Simulation summary

Compound & Space group & Functional & Remark & Result \\
\hline
Ba8PtO2 & C2/m & r2SCAN & - & maximum on-site magnetic moment 0.03 μ_B; μ0M 0.02 T; magnitude of the spin polarization at the Fermi level 11 % \\
NiPt5 & Cmmm & r2SCAN & - & maximum on-site magnetic moment 1.23 μ_B; μ0M 0.29 T; magnitude of the spin polarization at the Fermi level 14 %; min(E_non-FM) − EFM 6 meV per magnetic atom \\
Hg2NiTeO6 & R-3 & r²SCAN+U+rVV10 & - & maximum on-site magnetic moment 1.72 μ_B; μ0M 0.00 T; min(E_non-FM) − EFM -7 meV per magnetic atom \\
Ca5VO6 & C2/m & r²SCAN+rVV10 & - & maximum on-site magnetic moment 2.24 μ_B; μ0M 0.00 T; min(E_non-FM) − EFM -12 meV per magnetic atom \\
Ca3PtV12O32 & P1 & HSE06 & the magnetic order is undecided & maximum on-site magnetic moment 1.46 μ_B; μ0M 0.07 T \\
Y2Co2Ge2C & C2/m & r2SCAN & - & maximum on-site magnetic moment 0.71 μ_B; μ0M 0.00 T; magnitude of the spin polarization at the Fermi level 0.00 %; min(E_non-FM) − EFM -19 meV per magnetic atom \\
double perovskite Ca3ReO6 & - & r2SCAN & the magnetic order is undecided & maximum on-site magnetic moment 0.41 μ_B; μ0M 0.00 T; min(E_non-FM) − EFM -1 meV per magnetic atom \\
Ho2CuGe4O12 & P-1 & r²SCAN+rVV10 & 4f moments left out; the magnetic order is undecided & maximum on-site magnetic moment 0.70 μ_B; μ0M 0.05 T; min(E_non-FM) − EFM -1 meV per magnetic atom \\
NbV3Te8 & P-6m2 & r²SCAN+rVV10 & the magnetic order is undecided & maximum on-site magnetic moment 1.29 μ_B; μ0M 0.15 T; magnitude of the spin polarization at the Fermi level 30 %; min(E_non-FM) − EFM -2 meV per magnetic atom \\
ZnCrP2O7 & P-1 & HSE06 & the magnetic order is undecided & maximum on-site magnetic moment 3.11 μ_B; μ0M 0.38 T; min(E_non-FM) − EFM -1 meV per magnetic atom \\
YMnTeO6 & C2/c & r²SCAN+U & - & maximum on-site magnetic moment 3.36 μ_B; μ0M 0.00 T; min(E_non-FM) − EFM -1 meV per magnetic atom \\
Eu3Ag2 & P4/mbm & r2SCAN & - & maximum on-site magnetic moment 7.05 μ_B; μ0M 1.70 T; magnitude of the spin polarization at the Fermi level 43 %; min(E_non-FM) − EFM 19 meV per magnetic atom \\
Cr3GeN & P-421m & PBEsol & the magnetic order is undecided & maximum on-site magnetic moment 0.40 μ_B; μ0M 0.10 T; magnitude of the spin polarization at the Fermi level 15 % \\
Fe6CoSi & P4/mmm & r2SCAN & - & maximum on-site magnetic moment 2.66 μ_B; μ0M 2.17 T; magnitude of the spin polarization at the Fermi level 35 %; min(E_non-FM) − EFM 69 meV per magnetic atom \\
LiGdCuTe4 & P4/nmm & r²SCAN+rVV10 & the magnetic order is undecided & maximum on-site magnetic moment 7.06 μ_B; μ0M 0.00 T; magnitude of the spin polarization at the Fermi level 0.00 %; min(E_non-FM) − EFM -4 meV per magnetic atom \\
AuGe2Si21O48 & C2 & r2SCAN & the magnetic order is undecided & maximum on-site magnetic moment 0.23 μ_B; μ0M 0.01 T; min(E_non-FM) − EFM 0.0 meV per magnetic atom \\
VCoAs & Pnma & r2SCAN & - & maximum on-site magnetic moment 1.70 μ_B; μ0M 0.00 T \\
GdRhTe & Pnma & r2SCAN & the magnetic order is undecided & maximum on-site magnetic moment 7.04 μ_B; μ0M 1.25 T; magnitude of the spin polarization at the Fermi level 70 %; min(E_non-FM) − EFM 1 meV per magnetic atom \\
U3Co2Ni4 & Cmcm & r2SCAN & the magnetic order is undecided & maximum on-site magnetic moment 1.45 μ_B; μ0M 0.00 T; magnitude of the spin polarization at the Fermi level 0.00 %; min(E_non-FM) − EFM -25 meV per magnetic atom \\
Eu3CdO & Pm-3m & r2SCAN & - & maximum on-site magnetic moment 6.71 μ_B; μ0M 2.06 T; magnitude of the spin polarization at the Fermi level 55 %; min(E_non-FM) − EFM 23 meV per magnetic atom \\
NaSr15Cu8O24 & C2 & r²SCAN+U & - & maximum on-site magnetic moment 0.53 μ_B; μ0M 0.00 T \\
Sr10MnRu4O20 & I4/mmm & r2SCAN & the magnetic order is undecided & maximum on-site magnetic moment 2.70 μ_B; μ0M 0.00 T; magnitude of the spin polarization at the Fermi level 0.00 %; min(E_non-FM) − EFM -1 meV per magnetic atom \\
Sc6Mg2O & Fm-3m & r²SCAN+rVV10 & the magnetic order is undecided & maximum on-site magnetic moment 0.08 μ_B; μ0M 0.07 T; magnitude of the spin polarization at the Fermi level 21 %; min(E_non-FM) − EFM 1 meV per magnetic atom \\
GdZrCu4Si4 & P4/mmm & r2SCAN & the magnetic order is undecided & maximum on-site magnetic moment 7.07 μ_B; μ0M 0.00 T; magnitude of the spin polarization at the Fermi level 0.00 %; min(E_non-FM) − EFM -2 meV per magnetic atom \\